## o-HfO₂ [Pca2₁], Y replacing Hf (Y(Hf)), charge +1, spin 1, about C1 symmetry, nucleus: O with 2 Hf at 2.02 to 2.12 Å and 1 Y at 2.41 Å, 2.33 Å from the atom with the most spin
PBEsol on HSE06 geometries results
remark: a lower, rearranged state exists; the defect's images may have set the spin's place; the electron may be partly the host's own
isotropic hyperfine parameter a for ¹⁷O: -12.3 MHz
¹⁷O dipolar hyperfine coupling T (A∥ = a_iso + 2T): -25.7 MHz
¹⁷O quadrupole coupling constant: -5.08 MHz
integrated spin magnetization in the atom's Voronoi volume: 0.346 electrons

## cubic O₃Y₂ [Ia3̄], Al replacing Y (Al(Y)), charge +1, spin 1/2, on the Y site with 6 O at a mean 2.28 Å, about C1 symmetry, nucleus: O with 1 Al at 1.87 Å and 3 Y at 2.39 to 2.57 Å, 2.77 Å from the atom with the most spin
r²SCAN on HSE06 geometries results
remark: in a test radical the isotropic part was over 25% off the all-electron value
isotropic hyperfine parameter a for ¹⁷O: -15.3 MHz
¹⁷O dipolar hyperfine coupling T (A∥ = a_iso + 2T): -18.2 MHz

## HfZrO4 [Pc], W on Hf's site next to interstitial O, polar orthorhombic phase, Hf and Zr in alternate (001) planes, charge -1, spin 1/2, about C1 symmetry, nucleus: O with 1 W at 1.85 Å and 2 Zr at 2.30 to 2.38 Å, part of the defect, 1.85 Å from the atom with the most spin
DD-PBE0 on HSE06 geometries results
isotropic hyperfine parameter a for ¹⁷O: 2.73 MHz
¹⁷O dipolar hyperfine coupling T (A∥ = a_iso + 2T): 1.94 MHz
¹⁷O quadrupole coupling constant: 3.53 MHz
integrated spin magnetization in the atom's Voronoi volume: -0.003 electrons

## rutile GeO2 [P42/mnm], Al on Ge's site next to Ga on Ge's site, charge 0, spin 1, about Cs symmetry, nucleus: O with 2 Ge at 1.97 to 2.01 Å and 1 Ga at 2.06 Å, 3.0 Å from the atom with the most spin
r²SCAN on HSE06 geometries results
remark: in a test radical the isotropic part was over 25% off the all-electron value
isotropic hyperfine parameter a for ¹⁷O: -32.2 MHz
¹⁷O dipolar hyperfine coupling T (A∥ = a_iso + 2T): -41.7 MHz

## HfO₄Si [I4₁/amd], B–N defect pair (B(Si)–N(O)), charge -1, spin 1/2, about Cs symmetry, nucleus: O with 1 B at 1.50 Å and 2 Hf at 2.10 to 2.18 Å, 2.56 Å from the atom with the most spin, mean of 2 alike
r²SCAN on HSE06 geometries results
remark: in a test radical the isotropic part was over 25% off the all-electron value
isotropic hyperfine parameter a for ¹⁷O: -8.57 MHz
¹⁷O dipolar hyperfine coupling T (A∥ = a_iso + 2T): -4.08 MHz

## monoclinic O₂Zr [P2₁/c], Mn replacing Zr (Mn(Zr)), charge 0, spin 3/2, about C1 symmetry, nucleus: O with 1 Mn at 2.03 Å and 3 Zr at 2.18 to 2.29 Å, 2.03 Å from the atom with the most spin
r²SCAN on HSE06 geometries results
remark: in a test radical the isotropic part was over 25% off the all-electron value
isotropic hyperfine parameter a for ¹⁷O: 0.11 MHz
¹⁷O dipolar hyperfine coupling T (A∥ = a_iso + 2T): 1.66 MHz

## corundum (Al₂O₃), Hf–Si defect pair (Hf(Al)–Si(Al)), charge -1, spin 1/2, about C3 symmetry, nucleus: O with 4 Al at 1.86 to 1.98 Å, 3.0 Å from the atom with the most spin, mean of 3 alike
DD-PBE0 on HSE06 geometries results
remark: this charge is never the stable one
isotropic hyperfine parameter a for ¹⁷O: -33.0 MHz
¹⁷O dipolar hyperfine coupling T (A∥ = a_iso + 2T): -3.54 MHz
¹⁷O quadrupole coupling constant: 2.36 MHz
integrated spin magnetization in the atom's Voronoi volume: 0.042 electrons

## rock-salt MgO, B–Sc defect pair (B(Mg)–Sc(Mg)), charge -1, spin 1/2, about Cs symmetry, nucleus: O with 1 B at 1.37 Å and 5 Mg at 2.05 to 2.41 Å, 1.37 Å from the atom with the most spin
PBEsol on HSE06 geometries results
isotropic hyperfine parameter a for ¹⁷O: -1.64 MHz
¹⁷O dipolar hyperfine coupling T (A∥ = a_iso + 2T): -11.9 MHz
¹⁷O quadrupole coupling constant: 2.50 MHz
integrated spin magnetization in the atom's Voronoi volume: 0.064 electrons

## cubic In₂O₃, Al–Ga defect pair (Al(In)–Ga(In)), charge +1, spin 1/2, on the In site with 6 O at a mean 2.18 Å and the In site with 6 O at a mean 2.19 Å, about C1 symmetry, nucleus: O with 1 Al at 2.05 Å, 1 Ga at 2.06 Å and 2 In at 2.30 to 2.36 Å, 2.53 Å from the atom with the most spin
PBEsol on HSE06 geometries results
isotropic hyperfine parameter a for ¹⁷O: -9.88 MHz
¹⁷O dipolar hyperfine coupling T (A∥ = a_iso + 2T): -23.5 MHz
¹⁷O quadrupole coupling constant: 3.98 MHz
integrated spin magnetization in the atom's Voronoi volume: 0.150 electrons

## α-quartz SiO2 [P3221], Ge on Si's site next to Zr on Si's site, charge -1, spin 1/2, about C1 symmetry, nucleus: O with 1 Si at 1.61 Å, 1 Ge at 1.95 Å and 1 Zr at 2.57 Å, 1.95 Å from the atom with the most spin
r²SCAN on HSE06 geometries results
remark: a lower, rearranged state exists; in a test radical the isotropic part was over 25% off the all-electron value
isotropic hyperfine parameter a for ¹⁷O: -138 MHz
¹⁷O dipolar hyperfine coupling T (A∥ = a_iso + 2T): -25.2 MHz

## monoclinic Ga₂O₃, Fe–In defect pair (Fe(Ga)–In(Ga)), charge 0, spin 5/2, on the Ga site with 6 O at a mean 2.00 Å and the Ga site with 6 O at a mean 2.00 Å, about C1 symmetry, nucleus: O with 2 Ga at 1.83 to 1.94 Å and 1 Fe at 1.95 Å, 1.95 Å from the atom with the most spin
HSE06 hybrid DFT results
isotropic hyperfine parameter a for ¹⁷O: -13.6 MHz
¹⁷O dipolar hyperfine coupling T (A∥ = a_iso + 2T): -2.60 MHz
¹⁷O quadrupole coupling constant: 4.21 MHz
η: 0.81
integrated spin magnetization in the atom's Voronoi volume: 0.139 electrons
PAW-sphere s spin population of the atom: 0.008 electrons

## wurtzite ZnO [P63mc], K on Zn's site, charge 0, spin 1/2, about Cs symmetry, nucleus: O with 3 Zn at 2.04 to 2.07 Å and 1 K at 2.39 Å, with the most spin
HSE06 hybrid DFT results
isotropic hyperfine parameter a for ¹⁷O: -55.0 MHz
¹⁷O dipolar hyperfine coupling T (A∥ = a_iso + 2T): -125 MHz
¹⁷O quadrupole coupling constant: -13.1 MHz
η: 0.01
integrated spin magnetization in the atom's Voronoi volume: 0.840 electrons
PAW-sphere s spin population of the atom: 0.013 electrons

## N₂OSi₂ [Cmc2₁], Cr replacing Si (Cr(Si)), charge 0, spin 1, about C1 symmetry, nucleus: O with 1 Si at 1.63 Å and 1 Cr at 1.73 Å, 1.73 Å from the atom with the most spin
PBEsol on HSE06 geometries results
isotropic hyperfine parameter a for ¹⁷O: 2.79 MHz
¹⁷O dipolar hyperfine coupling T (A∥ = a_iso + 2T): 1.72 MHz
¹⁷O quadrupole coupling constant: -3.20 MHz
integrated spin magnetization in the atom's Voronoi volume: 0.025 electrons

## rutile O₂Sn, Hg replacing Sn (Hg(Sn)), charge -1, spin 1/2, about C2h symmetry, nucleus: O with 2 Sn at 2.03 Å and 1 Hg at 2.14 Å, 2.14 Å from the atom with the most spin, mean of 2 alike
DD-PBE0 on HSE06 geometries results
isotropic hyperfine parameter a for ¹⁷O: -72.2 MHz
¹⁷O dipolar hyperfine coupling T (A∥ = a_iso + 2T): -25.8 MHz
¹⁷O quadrupole coupling constant: 7.99 MHz
integrated spin magnetization in the atom's Voronoi volume: 0.154 electrons